{"compound": "Li3Mn2TaS6", "space_group": "C2/m, No. 12", "method": "DFT (r2SCAN)", "net moment [μB per atom]": 0.00}
{"compound": "NaAg2AuCl8", "space_group": "P2/m, No. 10", "method": "r2SCAN+rVV10", "net moment [μB per atom]": 0.00}
{"compound": "Y2FeC2", "space_group": "C2/m, No. 12", "method": "DFT (r2SCAN)", "net moment [μB per atom]": 0.00}
{"compound": "LiBaPuS3", "space_group": "Cmcm, No. 63", "method": "DFT (r2SCAN)", "net moment [μB per atom]": 0.00}
{"compound": "La3Co2In7", "space_group": "Cmmm, No. 65", "method": "DFT (r2SCAN)", "net moment [μB per atom]": 0.00}
{"compound": "SrLa2P", "space_group": "R3m", "method": "r2SCAN+rVV10", "net moment [μB per atom]": 0.21}
{"compound": "K2(O2)Cl", "space_group": "I4/mmm", "method": "DFT (r2SCAN)", "net moment [μB per atom]": 0.00}
{"compound": "Ni3Rh2Cu", "space_group": "Fddd, No. 70", "method": "DFT (r2SCAN)", "net moment [μB per atom]": 0.66}
{"compound": "YFeRuP2", "space_group": "I-4m2", "method": "DFT (r2SCAN)", "net moment [μB per atom]": 0.00}
{"compound": "Pt2FeAl", "space_group": "P4/mmm, No. 123", "method": "DFT (r2SCAN)", "net moment [μB per atom]": 0.00}
{"compound": "PdAlF6", "space_group": "P-1, No. 2", "method": "DFT (r2SCAN)", "net moment [μB per atom]": 0.00}
{"compound": "Ba2CrS3", "space_group": "Pnma, No. 62", "method": "r2SCAN+rVV10", "net moment [μB per atom]": 0.00}
{"compound": "EuMgGa3", "space_group": "I-4m2, No. 119", "method": "DFT (r2SCAN)", "net moment [μB per atom]": 1.40}
{"compound": "Rb2LaCu3F12", "space_group": "R-3m, No. 166", "method": "DFT (r2SCAN)", "net moment [μB per atom]": 0.22}
{"compound": "NaCoBr3", "space_group": "Ama2", "method": "r2SCAN+U+rVV10", "net moment [μB per atom]": 0.00}
{"compound": "V2Mo2Al", "space_group": "C2/m, No. 12", "method": "DFT (r2SCAN)", "net moment [μB per atom]": 0.00}
{"compound": "CrTi6S12", "space_group": "C2/m, No. 12", "method": "DFT (r2SCAN)", "net moment [μB per atom]": 0.00}
{"compound": "KNaCuF6", "space_group": "P312, No. 149", "method": "DFT (r2SCAN)", "net moment [μB per atom]": 0.11}
{"compound": "Sc2CuSb", "space_group": "Amm2, No. 38", "method": "DFT (r2SCAN)", "net moment [μB per atom]": 0.17}
{"compound": "PbPuRuO6", "space_group": "P-31c, No. 163", "method": "DFT (r2SCAN)", "net moment [μB per atom]": 0.00}
{"compound": "ZrFeNi", "space_group": "Imma, No. 74", "method": "DFT (r2SCAN)", "net moment [μB per atom]": 0.00}
{"compound": "Fe3Pt5", "space_group": "Cmmm, No. 65", "method": "DFT (r2SCAN)", "net moment [μB per atom]": 0.00}
{"compound": "TlNpWO6", "space_group": "C2/m, No. 12", "method": "DFT (r2SCAN)", "net moment [μB per atom]": 0.22}
{"compound": "V3AuC", "space_group": "Pm-3m, No. 221", "method": "DFT (r2SCAN)", "net moment [μB per atom]": 0.00}
{"compound": "BaEuCu2P2", "space_group": "P-3m1, No. 164", "method": "DFT (r2SCAN)", "net moment [μB per atom]": 1.16}
{"compound": "ScMnSn", "space_group": "P-62m, No. 189", "method": "DFT (r2SCAN)", "net moment [μB per atom]": 0.00}
{"compound": "V6PtGa", "space_group": "Amm2, No. 38", "method": "DFT (r2SCAN)", "net moment [μB per atom]": 0.01}
{"compound": "ZnGaF6", "space_group": "R-3, No. 148", "method": "DFT (r2SCAN)", "net moment [μB per atom]": 0.12}
{"compound": "Co2NbIn", "space_group": "P4/mmm, No. 123", "method": "DFT (r2SCAN)", "net moment [μB per atom]": 0.00}
{"compound": "ScHfAg4", "space_group": "P4/mmm", "method": "DFT (r2SCAN)", "net moment [μB per atom]": 0.00}
{"compound": "Sr2CaSi2", "space_group": "P4/mbm", "method": "DFT (r2SCAN)", "net moment [μB per atom]": 0.06}
{"compound": "TiCoZn", "space_group": "P4mm, No. 99", "method": "DFT (r2SCAN)", "net moment [μB per atom]": 0.15}